First-principles data

PBE+D3(BJ) gives HfTaSe₄ (space group P2/m) (+2.4% biaxial strain in the (100) plane, other dimensions held) a lowest optical-branch frequency at the BZ center (negative for an imaginary mode) of 70.46 1/cm.
PET-OMat-S (machine-learned potential) predicts that MgFeO₂ (space group R3̄m) has a lowest optical-branch frequency at the BZ center (negative for an imaginary mode) of 187.3 1/cm.
SevenNet-l3i5 (machine-learned potential) predicts that VWCN (space group Pmm2) has a lowest optical-branch frequency at the BZ center (negative for an imaginary mode) of 143.3 1/cm.
PET-MAD-S 1.6 (machine-learned potential) predicts that K₆NbAsSe₈ (space group R3) has a lowest optical-branch frequency at the BZ center (negative for an imaginary mode) of 20.41 1/cm.
DFT-PBEsol predicts that ordered Ge₀.₅Si₀.₅O₂ (space group Cmmm) (+2.4% uniaxial strain along [001]) has a lowest optical-branch frequency at the BZ center (negative for an imaginary mode) of 190.3 1/cm and a direction-averaged optical dielectric constant of 3.960.
DFT-r2SCAN gives ZrCoSb (space group F4̄3m) (on the lattice of ZrCoBi) a lowest optical-branch frequency at the BZ center (negative for an imaginary mode) of 185.2 1/cm.
PBE+D3(BJ) gives ZnSnO2 (space group P4mm) a lowest optical-branch frequency at the BZ center (negative for an imaginary mode) of 144.5 1/cm, a direction-averaged optical dielectric constant of 6.142 and a directionally averaged long-wavelength refractive index of 2.478.
MACE-MPA-0 (machine-learned potential) gives Mg₂SiMoO₇ (space group Cm) a lowest optical-branch frequency at the BZ center (negative for an imaginary mode) of 112.5 1/cm.
GFN1-xTB (tight binding) predicts that Pb4TeSe3 (space group Pm-3m) (-2.4% uniaxial strain along [111]) has a lowest optical-branch frequency at the BZ center (negative for an imaginary mode) of -67.67 1/cm.
rev-vdW-DF2 gives ordered Hf₀.₅Zr₀.₅N (space group P4/mmm) (-2% uniaxial strain along [100]) a lowest optical-branch frequency at the BZ center (negative for an imaginary mode) of 177.1 1/cm.
SevenNet-l3i5 (machine-learned potential) gives Sr₂RuO₂S₂ (space group Imm2) a lowest optical-branch frequency at the BZ center (negative for an imaginary mode) of -119.8 1/cm.
DFT-PBEsol gives CdS (space group P6₃/mmc) a lowest optical-branch frequency at the BZ center (negative for an imaginary mode) of 59.48 1/cm.